DFT results

HAlO$_2$ in Cmc2$_1$, +0.8% (010) biaxial strain
functional: PBE+D3(BJ)
longest O–neighbour distance in the first coordination sphere: 1.961 angstrom
strain perpendicular to the (010) plane: -0.523 %